Computed values

Q: What does PBEsol ΔSCF on HSE06 geometries give for an Al atom (bonded to 1 O at 1.72 Å and 3 N at 1.81 to 1.94 Å; 0.8 Å into the amorphous Si3N4 from the interface) in a stack of amorphous Al2O3/amorphous Si3N4 heterostructure (remark: atoms' shifts narrowly missed their lab check; one small model of the interface; the frozen core made Al's shifts 12% off in test molecules; the band offset between the layers probably has the wrong sign)?
A: The Al 2p core-electron binding energy shift (ΔCEBE), with the a-Al2O3 interior average set to zero is -1.58 eV, the initial-state ΔBE(Al 2p) vs. mean line in the a-Al2O3 interior is -1.19 eV and the Al 2p binding-energy shift due to final-state effects (reference: average line inside the amorphous Al2O3 film) is -0.39 eV.

Task: estimate the rev-vdW-DF2 result for SiHOCH(CH2N(CH3)2)(CH3)* → dmap* + SiH* on Ni(111) (dmap: 1-dimethylamino-2-propoxide) (remark: not checked against measurements).
Answer: reaction energy with each species adsorbed separately 0.23 eV

Q: What does LAK on r²SCAN geometries give for an O atom (bonded to 3 In; 3.08 Å from the defect) at an O vacancy (charge 0; the missing O was bonded to 3 In; nearest metals In at 1.8 Å, In at 1.9 Å, In at 2.3 Å, Ga at 3.2 Å and Zn at 3.6 Å) in a-InGaZnO4 at a low density of 4.75 g/cm³ (remark: such values missed their lab check; a learned potential made the glass)?
A: The ¹⁷O quadrupolar coupling constant C_Q is 5.43 MHz.

Task: estimate the HSE06 hybrid DFT result for polar orthorhombic (Pca2_1) HfO2, Y on 6.25% of cation sites, Sc on 6.25% of cation sites, compensating O vacancies on 3.12% of O sites (fully relaxed, one Hf28Y2Sc2O62 special quasirandom structure (SQS), single-domain, x_1 along the long axis and x_3 along P, with P referenced to fluorite) (remark: not checked against measurements).
Answer: piezoelectric coefficient e33 -0.93 C/m2, piezoelectric coefficient e31 -1.15 C/m2, piezoelectric coefficient e32 -1.15 C/m2, piezoelectric coefficient e15 -0.11 C/m2 and piezoelectric coefficient e24 0.51 C/m2

Q: What does HISS + transition-state theory with a kT/h prefactor give for a Ge DB backed by three O atoms near the Ge(001)/GeO2 interface (3.7 Å into the amorphous GeO2 from interface 2, total charge 0, reaction: Ge-H + H2O → Ge-OH + H2) (remark: one path at one site in one model; not checked against measurements)?
A: The lg(k_f/s⁻¹), ZPE-corrected, at 125 °C is -16.1 and the lg(k_f/s⁻¹), ZPE-corrected, at 400 °C is -4.0.

Q: What does r2SCAN meta-GGA give for a vacancy of O next to a vacancy of O in theta-Al2O3 in C2/m (in its lowest form at each charge) (remark: not checked against measurements)?
A: The Ω_rel at q = 0 is -3.9 Å^3, the dE_f/dε for biaxial strain in the (001) plane, tension positive, q = 0 is 121 meV/% and the slope of defect formation energy vs. axial tensile strain, uniaxial stress in the [100] direction, q = 0 is -25 meV/%.

Q: What does PBEsol ΔSCF on r²SCAN+rVV10 geometries give for a C atom (in C3H8N; bonded to 2 H, N and C; one of 2 alike) of reacted Hf(NEtMe)4 (split into C6H16HfN2 (on O and Si) and 2 × C3H8N (on Si)) on dehydrated a-SiO2 surface carrying free OH groups (1.4 per nm²) alongside strained, exposed Si atoms (θ = 0.69 nm⁻²) (remark: not checked against measurements; one small patch, and a learned potential made the glass; the surface is metastable, as it has a lower form; other products may be lower)?
A: The shift in C 1s core binding energy relative to carbon attached to 2 H, N and another C in Hf(NMeEt)4 gas is 0.30 eV.

Q: What does r2SCAN meta-GGA give for the Ar–vacancy complex in Cu in Fm-3m (Ar adjacent to 12 Cu) (remark: not checked against measurements; the small cell strains the interstitial, raising its energy)?
A: The vacancy trapping energy of interstitial argon neglecting zero-point energy (positive when trapping is favorable) is 4.31 eV and the ZPE-corrected binding energy of interstitial argon to the vacancy (positive for attraction) is 4.31 eV.

Task: estimate the r2SCAN meta-GGA result for cleavage through a sheet of Ca on Al sites in the (111) plane of Al in Fm-3m (3.63 Ca per nm² or 1 per 4 primitive cells of the plane, neutral cell, cut between atomic planes 2.30 Å apart, with Ca on the relaxed surface after cleaving).
Answer: net Bader charge of calcium 1.27 e, shortest Ca-Al interatomic distance 3.076 angstrom and vertical position of Ca with respect to the outermost host atom (positive outward) 1.23 angstrom

Q: What does ωB97M-V/SMD//B3LYP-D4 with 12 explicit outer waters give for the monoanion [NbO(C3H2O4)(OH)2(H2O)]⁻ in water solution (octahedral, singlet, ligand bound by 2 carboxyl O; ligand, in any protonation state: malonate)?
A: The total IAO charge on the outer water molecules is -0.23 e.

Q: What does r2SCAN meta-GGA give for the Si vacancy on the Si-terminated (011) surface of MnP-type IrSi (unreconstructed surface, lowest-energy termination) (remark: this method missed its lab check on pure metals' adatoms; the perfect crystal would probably distort at 0 K; the crystal distorts easily, so it may depend on the cell)?
A: The migration barrier perpendicular to [100] is 1.50 eV.

Q: What does transition-state theory on rev-vdW-DF2//r²SCAN+rVV10 give for the reaction Ru(EtCp)2 → C14H17Ru* + H* (by C-H scission; Ru(EtCp)2 = bis(ethylcyclopentadienyl)ruthenium) at a full inhibitor layer of C6H6 (bound by C6H6 → C6H6*; 2.5 per nm²), less one molecule per cell, on Ru(0001) (clean surface) (at a gas pressure of 10 Pa, in a 1.57 nm² simulation cell) (remark: not checked against measurements; assumes that the H is carried off; the inhibitors move aside, over an unknown barrier; with estimated vibrations)?
A: The log10 of the net rate per site in s⁻¹ at 150 °C, ignoring competing reactions is -1.4, the log10 of the net rate per site in s⁻¹ at 250 °C, ignoring competing reactions is -1.5 and the log10 of the net rate per site in s⁻¹ at 350 °C, ignoring competing reactions is -1.5.